Computed values

Calculations on the reaction Ru(dmbd)(CO)3 → Ru(dmbd)(CO)2* + CO* (Ru(dmbd)(CO)3 = tricarbonyl(2,3-dimethylbutadiene)ruthenium) on Ru(0001) surface with a full monolayer of hydrogen adsorbed at fcc sites (A = 1.01 nm², P = 10 Pa) with transition-state theory on rev-vdW-DF2//r2SCAN+rVV10 (remark: this method missed its lab check on sticking probabilities; another reaction may be faster; the product can fall back, so it assumes a further step that takes 1 s; the saddle may be that of another motion; with estimated vibrations) yield a log10 of the net rate per site in s⁻¹ at 150 °C, ignoring competing reactions of -10.9, a log10 of the net rate per site in s⁻¹ at 250 °C, ignoring competing reactions of -11.1, a log10 of the net rate per site in s⁻¹ at 350 °C, ignoring competing reactions of -11.2 and a log10 of the net rate per site in s⁻¹ at 450 °C, ignoring competing reactions of -11.2.

Calculations on the reaction O-H* + HfCl4 → O-HfCl3* + HCl at a full inhibitor layer of acetylacetone (enol) (bound by Hacac + OH* → C5H7O2* + H2O; 3.3 per nm²) on amorphous HfO2 with 6.7 OH per nm² (1.19 nm² cell, gas at 10 Pa) with transition-state theory on HSE06-D3(BJ)//r2SCAN+rVV10 (remark: not checked against measurements; from a constrained structure, not a true saddle; one patch of a glass that a learned potential made; the inhibitors move aside, over an unknown barrier; the top may be a constrained point on the way into the layer; with estimated vibrations) yield a log10 of the net rate per site in s⁻¹ at 150 °C, ignoring competing reactions of 0.9, a log10 of the net rate per site in s⁻¹ at 250 °C, ignoring competing reactions of 0.5 and a log10 of the net rate per site in s⁻¹ at 350 °C, ignoring competing reactions of 0.2.

Calculations on the reaction RuH(dmpd)* + H2 → RuH2* + Hdmpd on Si(100)-(2×1), with one H on each dimer atom, carrying the product of Si-H* + Ru(dmpd)2 → Si-Ru(dmpd)* + Hdmpd (with further changes of bonds) (1.18 nm² cell, gas at 10 Pa) with transition-state theory on optB88-vdW//r2SCAN+rVV10 (remark: not checked against measurements; a higher saddle may lie on the way; includes a rearrangement of the surface; other bonds change too; the precursor's own reaction is doubtful; the product can fall back, so it assumes a further step that takes 1 s) yield a log10 of the net rate per site in s⁻¹ at 150 °C, ignoring competing reactions of -11.6, a log10 of the net rate per site in s⁻¹ at 250 °C, ignoring competing reactions of -8.1, a log10 of the net rate per site in s⁻¹ at 350 °C, ignoring competing reactions of -5.4 and a log10 of the net rate per site in s⁻¹ at 450 °C, ignoring competing reactions of -3.4.

Calculations on the reaction Ru(tmm)(CO)3 → Ru(tmm)(CO)2* + CO (Ru(tmm)(CO)3 = tricarbonyl(trimethylenemethane)ruthenium) at a full inhibitor layer of bis(dimethylamino)dimethylsilane (bound by SiMe2(NMe2)2 + H* → SiC4H12N* + C2H7N; 2.0 per nm²), less one molecule per cell, on a-MoO3 surface (4.1 OH nm⁻²) representing the native oxide of molybdenum (A = 1.46 nm², P = 10 Pa) with transition-state theory on rev-vdW-DF2//r2SCAN+rVV10 (remark: not checked against measurements; an unconfirmed saddle; one patch of a glass that a learned potential made; with estimated vibrations) yield a log10 of the net rate per site in s⁻¹ at 150 °C, ignoring competing reactions of -13.2, a log10 of the net rate per site in s⁻¹ at 250 °C, ignoring competing reactions of -10.6 and a log10 of the net rate per site in s⁻¹ at 350 °C, ignoring competing reactions of -8.8.